According to hybrid DFT (HSE06), RbInICl (R3m) has a calculated minimum direct band gap of 3.39 eV, a calculated band gap with SOC of 3.20 eV and a calculated minimum direct band gap with spin-orbit coupling of 3.30 eV. At the r2SCAN+U level, BaPuV₂O₈ (C2/m) shows a calculated minimum direct band gap of 1.92 eV and a calculated band gap with SOC of 1.96 eV. According to hybrid DFT (HSE06), C₂H₇NaO₄S₂ (Pna2₁) has a calculated minimum direct band gap of 5.76 eV and a calculated band gap with SOC of 5.76 eV. At the hybrid DFT (HSE06) level, Cs5IF4 (C2/m) shows a calculated minimum direct band gap of 4.50 eV, a calculated band gap with SOC of 4.37 eV and a calculated minimum direct band gap with spin-orbit coupling of 4.37 eV. At the GW (G0W0@r2SCAN) level, angelellite (Fe₄O₃(AsO₄)₂) (P1̄) shows a calculated minimum direct band gap of 2.65 eV, a calculated band gap with SOC of 2.60 eV, a spectral weight of the quasiparticle peak at the VBM of 0.69 and a CBM quasiparticle weight Z of 0.63. At the hybrid DFT (HSE06) level, CsDyVBr₆ (P312) (remark: 4f levels left out) shows a calculated minimum direct band gap of 4.21 eV. At the hybrid DFT (HSE06) level, RbCaIrH₆ (F4̄3m) shows a calculated minimum direct band gap of 4.46 eV, a calculated band gap with SOC of 4.11 eV and a calculated minimum direct band gap with spin-orbit coupling of 4.19 eV. According to hybrid DFT (HSE06), CsCoScSe3 (Cmcm) has a calculated minimum direct band gap of 2.11 eV.